Relaxed structures from a DFT study of the gas-phase protolysis Pt(CH3)2CpI + HI → Pt(CH3)CpI2 + CH4

They can include metastable forms and fragments. Learned potentials proposed many of the starting structures.

A free molecule (7 C, 11 H, 1 I and 1 Pt atoms, singlet), relaxed in ωB97X-D3(BJ):
20
pbc="F F F"
Pt -0.166 0.292 -0.3
C 1.597 1.171 -0.883
H 1.74 2.077 -0.276
H 1.575 1.457 -1.941
H 2.428 0.469 -0.71
C 0.092 -0.825 -2.004
H 0.326 -0.191 -2.868
H -0.847 -1.361 -2.205
H 0.909 -1.545 -1.845
C -1.007 0.734 1.828
H -1.372 1.716 2.123
C -1.808 -0.32 1.235
H -2.873 -0.257 1.013
C -0.971 -1.425 0.994
H -1.268 -2.37 0.542
C 0.377 -1.054 1.36
H 1.249 -1.706 1.34
C 0.314 0.266 1.944
H 1.163 0.826 2.337
I -1.457 2.046 -1.686

A free molecule (6 C, 8 H, 2 I and 1 Pt atoms, singlet), relaxed in ωB97X-D3(BJ):
17
pbc="F F F"
Pt 0.377 0.582 -0.034
C -1.059 1.849 -0.799
H -0.657 2.858 -0.936
H -1.38 1.445 -1.769
H -1.897 1.877 -0.089
C 0.911 -1.202 1.341
H 1.563 -1.088 2.206
C -0.517 -0.931 1.324
H -1.123 -0.655 2.186
C -0.992 -1.185 0.002
H -2.022 -1.087 -0.338
C 0.137 -1.481 -0.82
H 0.119 -1.705 -1.886
C 1.308 -1.537 0.04
H 2.326 -1.731 -0.294
I 1.987 1.547 -1.805
I 0.92 2.443 1.669

An intermediate (7 C, 12 H, 2 I and 1 Pt atoms, singlet), relaxed in ωB97X-D3(BJ):
22
pbc="F F F"
Pt 0.246 -0.09 -0.386
C 1.727 1.551 0.8
H 1.641 2.1 1.751
H 2.092 2.191 -0.008
H 2.372 0.677 0.942
C -0.683 1.43 -1.444
H -1.15 0.999 -2.338
H 0.066 2.175 -1.737
H -1.41 1.851 -0.735
C -1.663 -1.076 0.097
H -2.592 -0.52 -0.037
C -0.899 -1.097 1.283
H -1.159 -0.531 2.184
C 0.275 -1.944 1.076
H 1.041 -2.151 1.823
C 0.27 -2.377 -0.243
H 1.037 -2.971 -0.741
C -0.887 -1.76 -0.917
H -1.186 -1.946 -1.948
I 2.032 -0.083 -2.254
I -1.76 2.162 2.114
H 0.588 1.41 0.717
